First-principles data

crystal; symmetry; system; functional; remark; ⟨v_F⟩ [×10⁵ m/s]
NaZn4Sb3; P63/mmc; r2SCAN structure; HSE06; "its Fermi surface is small, so slight doping could change this greatly; it has a gap, or nearly one, in some functional, so may be no metal"; 4.63
LaGa₂; P6/mmm; r2SCAN-optimized geometry; r2SCAN with spin–orbit coupling; the lattice has imaginary phonons at 295 K in one or more functionals; 5.63
Zr₃O; R32; r2SCAN-optimized geometry; HSE06; -; 3.09
MoPt₂; Immm; r²SCAN geometry, a < b < c setting; PBEsol; the lattice has imaginary phonons at 295 K in one or more functionals; 6.07
YRhIn; P6̄2m; r2SCAN-optimized geometry; PBEsol; -; 3.98
Ru₅Si₃; Pbam; r2SCAN-optimized geometry with lattice parameters c < a < b; HSE06; -; 4.25
C14 Laves phase YRe₂; -; r2SCAN-optimized geometry; r2SCAN with spin–orbit coupling; -; 4.01
Sc₃P; Pnma; r2SCAN-optimized geometry with lattice parameters c < a < b; LAK; -; 1.72
Pt₃Ga₇; Im3̄m; r2SCAN-optimized geometry; LAK; -; 8.82
titanium arsenide (TiAs); P6₃/mmc; r2SCAN-optimized geometry; LAK; -; 3.40
LiPtAl2; Fm-3m; r2SCAN structure; PBEsol; -; 10.7
Lu₂Pt; Pnma; geometry optimized at the r²SCAN level, axis convention b < a < c; HSE06; -; 3.21
Pt₂Al; Pnma; geometry optimized at the r²SCAN level, axis convention b < a < c; r2SCAN with spin–orbit coupling; -; 4.96
epsilon-hafnium dihydride; I4/mmm; r2SCAN-optimized geometry; r²SCAN; -; 6.36
α-gold monoselenide; -; structure optimized with r2SCAN, axes chosen so that a > c > b; PBEsol; without dispersion, so weakly bound layers or chains may lie too far apart; 5.04
Chevrel phase CaMo₆S₈; -; r2SCAN-optimized geometry; r2SCAN with spin–orbit coupling; -; 1.65
TiOsSi; Ima2; r2SCAN structure, axes c < a < b; PBEsol; -; 2.78
Nb₇As₄; C2/m; structure optimized with r2SCAN, axes chosen so that a > c > b; r2SCAN with spin–orbit coupling; -; 3.00
YPdGa; Pnma; geometry optimized at the r²SCAN level, axis convention b < a < c; r2SCAN with spin–orbit coupling; -; 4.56
YNiIn₂; Cmcm; structure optimized with r2SCAN, axes chosen so that b > c > a; r²SCAN; -; 5.46
RbCu₄S₃; P4/mmm; r2SCAN-optimized geometry; HSE06; -; 3.70
LaPtSn; P6̄2m; r2SCAN-optimized geometry; r²SCAN; -; 4.06
BaCuSb; P6₃/mmc; r2SCAN-optimized geometry; r²SCAN; "without dispersion, so weakly bound layers or chains may lie too far apart; its Fermi surface is small, so slight doping could change this greatly; it has a gap, or nearly one, in some functional, so may be no metal"; 3.41
La₂Ni₂In; P4/mbm; r2SCAN-optimized geometry; r2SCAN with spin–orbit coupling; -; 4.10